Computed values

a single Ta adatom at an A step (with a square microfacet) of Hf(0001)
functional: transition-state theory on RPBE with PBEsol's prefactor
remark: the same calculation in r2SCAN+rVV10 missed its lab check on barriers; functionals disagree on its spin; the slab's magnetism may be an artefact; the prefactor is assumed, and may be tenfold off
interlayer mass-transport rate per path, exchange mechanism, downward, at 25 °C: 30000 s⁻¹
interlayer mass-transport rate per path, exchange mechanism, downward, at 100 °C: 1e+06 s⁻¹
interlayer mass-transport rate per path, exchange mechanism, downward, at 250 °C: 5.5e+07 s⁻¹
interlayer mass-transport rate per path, exchange mechanism, downward, at 400 °C: 5e+08 s⁻¹

a single Mn adatom at an A step (with a square microfacet) of Ag(111)
functional: transition-state theory on RPBE with r2SCAN+rVV10's prefactor
remark: the same calculation in r2SCAN+rVV10 missed its lab check on barriers; the adatom is metastable, as it's lower once it enters or rearranges the surface; the prefactor is assumed, and may be tenfold off
interlayer mass-transport rate per path, exchange mechanism, downward, at 25 °C: 1.8e+10 s⁻¹
interlayer mass-transport rate per path, exchange mechanism, downward, at 100 °C: 4.4e+10 s⁻¹

a single Al adatom at an A step (with a square microfacet), with Cu in every second site of its edge, of Al(111)
functional: transition-state theory on r2SCAN+rVV10
remark: this method missed its lab check on barriers; the added element's arrangement is assumed; the prefactor is assumed, and may be tenfold off; only a scale, as the barrier is under 3 kT
interlayer mass-transport rate per path, exchange mechanism, downward, at 25 °C: 3.2e+12 s⁻¹
interlayer mass-transport rate per path, exchange mechanism, downward, at 100 °C: 3.2e+12 s⁻¹
interlayer mass-transport rate per path, exchange mechanism, downward, at 250 °C: 3.2e+12 s⁻¹
interlayer mass-transport rate per path, exchange mechanism, downward, at 400 °C: 3.2e+12 s⁻¹

single Mn adatom at a densely packed step edge of Au(100)
functional: transition-state theory on RPBE with r2SCAN+rVV10's prefactor
remark: the same calculation in r2SCAN+rVV10 missed its lab check on barriers; the prefactor is assumed, and may be tenfold off; only a scale, as the barrier is under 3 kT
interlayer mass-transport rate per path, exchange mechanism, downward, at 250 °C: 3.6e+11 s⁻¹
interlayer mass-transport rate per path, exchange mechanism, downward, at 400 °C: 6.3e+11 s⁻¹

single Bi adatom at a densely packed step edge of Mo(110)
functional: transition-state theory on r2SCAN+rVV10
remark: this method missed its lab check on barriers; the slab's magnetism may be an artefact; the prefactor is assumed, and may be tenfold off
interlayer mass-transport rate per path, exchange mechanism, downward, at 25 °C: 2.1e-06 s⁻¹
interlayer mass-transport rate per path, exchange mechanism, downward, at 100 °C: 0.0079 s⁻¹
interlayer mass-transport rate per path, exchange mechanism, downward, at 250 °C: 95 s⁻¹
interlayer mass-transport rate per path, exchange mechanism, downward, at 400 °C: 17000 s⁻¹